At the r2SCAN+SOC level, rhombohedral AsSc₂Se in R3̄m shows a density of states within about 0.2 eV of the Fermi level of 0.416 states/eV per atom and a mean Fermi velocity of 5.604 10⁵ m/s.
According to HISS, neutral antisite Rh on the Zn sublattice (Rh_Zn) in monoclinic rhodium zinc boride (Rh₂ZnB) in P2₁/m (simulation box of 32 atoms) has a density of states within about 0.4 eV of the Fermi level of 0.254 states/eV per atom.
According to r2SCAN meta-GGA, a substitutional W impurity at the Mo site (W_Mo) in orthorhombic NbMoCo₆ intermetallic in Pmm2 (on 1 of 4 sublattice sites) has a lattice constant a of 4.191 Å, a lattice constant b of 4.997 Å, a lattice constant c of 4.537 Å, a mean distance from the doped site to its 12 nearest neighbours of 2.567 Å and a change in volume per atom of -0.024 %.
According to HSE06 hybrid DFT, the (001) surface plane of orthorhombic Au₅Cu₆Zn intermetallic in Immm (5.9 Å thick layer) (remark: doubtful: it includes the strain energy of another functional's geometry) has a surface energy of 1.13 J/m².
At the WC level, Rb2AgCoCl6 in P-3m1 shows a theoretical smallest direct gap of 0.808 eV.
According to HSE06 hybrid DFT, a neutral H interstitial (Hᵢ) in monoclinic rubidium beryllium fluoride (RbBe₂F₅) in C2 (simulation box of 32 atoms) has a largest shift of a host atom of 0.338 Å.
According to r2SCAN meta-GGA, the (100) surface plane of orthorhombic BrCs₂I₃Sn in Immm (11.5 Å thick layer) has an electron affinity of 3.19 eV.
At the GGA-PBEsol level, hexagonal cesium lanthanum telluride (CsLaTe₂) in P6₃/mmc shows a shear modulus (Hill average) of 14.14 GPa, a Young's modulus (Hill average) of 36.01 GPa, an elastic constant C11 of 42.45 GPa and an elastic constant C12 of 17.73 GPa.
According to HSE06 hybrid DFT, the (010) surface of Sc3Ga2N5 in Immm (8.9 Å film) has an electron affinity of 2.58 eV.
At the BEEF-vdW level, neutral antisite As on the Be sublattice (As_Be) in tetragonal AsBeHSr in P4/nmm (simulation box of 32 atoms) (remark: doubtful) shows a net spin moment of the cell of 0.258 μB and a largest spin moment on one atom of 0.042 μB.
At the HISS level, a substitutional vanadium impurity at the Ti site (6-fold site) in monoclinic Ge₂NiSi₂Ti₃ in Pm (on 1 of 12 sublattice sites) shows a density of states within about 0.4 eV of the Fermi level of 0.363 states/eV per atom.
According to r2SCAN meta-GGA, the (112̄0) surface plane of rhombohedral ScHf₂Zr₄ intermetallic in R3̄m (4.8 Å thick layer) has a density of states within about 0.2 eV of the Fermi level of 1.196 states/eV per atom.
At the HSEsol level, a 2D form of trigonal O₈P₂W in P3̄m1 (2L) shows an electron affinity of 8.17 eV.
At the r2SCAN meta-GGA level, a substitutional Rh impurity at the Zr site (Rh_Zr) (8-fold site) in tetragonal GeO₈Zr₃ in I4̄2m (on 1 of 6 sublattice sites) shows a lattice constant a of 5.011 Å, a lattice constant c of 10.56 Å, a mean distance from the doped site to its 8 nearest neighbours of 2.249 Å and a change in volume per atom of 0.421 %.
At the M06-SX level, neutral antisite Hf on the Ge sublattice (Hf_Ge) (6-fold site) in monoclinic Ge₃HfN₈Si₂ in C2/m (simulation box of 28 atoms) shows a theoretical widest gap near the Fermi level of 2.365 eV and a theoretical gap between filled and empty levels of 2.365 eV.
According to r2SCAN+SOC, a substitutional Au impurity at the Pt site (Au_Pt) (next to 12 Pt) in rhombohedral Ru₂Pt₃ intermetallic in R3̄m (on 1 of 21 sublattice sites) has a density of states within about 0.4 eV of the Fermi level of 0.992 states/eV per atom.
According to r2SCAN meta-GGA, a substitutional Te impurity at the vanadium site (Te_V) in palmierite-type strontium orthovanadate (on 1 of 4 sublattice sites) (remark: doubtful) has a net spin moment of the cell of 0.442 μB and a largest spin moment on one atom of 0.097 μB.
According to GGA-PBEsol, the (101̄0) surface plane of hexagonal BaPd₂Ga intermetallic in P6₃/mmc (3.8 Å thick layer) has a work function of 2.75 eV.
At the r2SCAN+SOC level, a neutral Pd vacancy defect (Vac_Pd) in rhombohedral MgLaPd₂ intermetallic in R3̄m (simulation box of 64 atoms) shows a density of states within about 0.4 eV of the Fermi level of 0.446 states/eV per atom.
According to r2SCAN+rVV10, a 2D form of monoclinic ordered GeSe₀.₇₅Te₀.₂₅ in P2₁/m (1-layer-thick film) has an ionization potential of 4.63 eV.
According to PBEsol+SOC, the (100) surface plane of tetragonal LaNi₉In₂ intermetallic in P4/mbm (4.1 Å thick layer) (remark: doubtful: it includes the strain energy of another functional's geometry) has a surface energy of 1.89 J/m².
At the DFT-LDA level, the (100) surface of Zr2N2O in I4/mmm (12.0 Å film) (remark: doubtful: it includes the strain energy of another functional's geometry) shows a surface energy of 1.23 J/m².
At the GW (G₀W₀@r2SCAN) level, trigonal magnesium lead tin selenide (MgPbSnSe₃) in P3m1 shows a theoretical band gap of 0.43 eV.
At the GGA-PBEsol level, orthorhombic RhCo₂Ir₆ intermetallic in Immm shows a volume of 13.2 Å³ per atom.
At the GGA-PBEsol level, tetragonal zirconium titanium germanide (Zr₂TiGe₂) in P4/mbm shows an energy of formation of -0.85 eV per atom.
According to r2SCAN meta-GGA, tetragonal LaAuBi₂ intermetallic in P4/nmm has a density of states within about 0.4 eV of the Fermi level of 0.380 states/eV per atom.
According to GGA-PBEsol, Sr2HfPbO6 in P21/c has a shear modulus (Hill average) of 71.45 GPa, a Young's modulus (Hill average) of 183.7 GPa, a Poisson's ratio (Hill average) of 0.286, a longitudinal speed of sound in a polycrystal of 5.529 km/s and a transverse speed of sound in a polycrystal of 3.029 km/s.
According to B3PW91, RbZnAuTe2 in Cmme has a theoretical band gap of 2.56 eV.
At the RS-DDH level, the neutral B self-interstitial (Bᵢ) in rhombohedral Al₃B₂P₅ in R3m (simulation box of 30 atoms) (remark: doubtful) shows a theoretical widest gap near the Fermi level of 0.615 eV, a net spin moment of the cell of 0.500 μB and a largest spin moment on one atom of 0.043 μB.
According to SCAN+rVV10, a substitutional C impurity at the N site (C_N) in MAX-phase InNZr₂ (on 1 of 8 sublattice sites) (remark: doubtful: it includes the strain energy of another functional's geometry) has a substitution energy of 1.50 eV.
At the HSE06 hybrid DFT level, V substituting for Ta (site 1 of 3) in Ta6MoC7 in C2/m (1 in 18) shows a density of states within about 0.4 eV of the Fermi level of 0.260 states/eV per atom.
According to GAM, the (110) surface plane of tetragonal vanadium tin oxide (VSnO₄) in I4₁md (6.9 Å thick layer) (remark: doubtful: it includes the strain energy of another functional's geometry) has a surface energy of 0.56 J/m².